## hexagonal close-packed nickel, under +4.5% shear between [1-100] and [11-20]
HSE12 results
remark: without LO-TO splitting
highest Γ-point phonon frequency: 251 cm⁻¹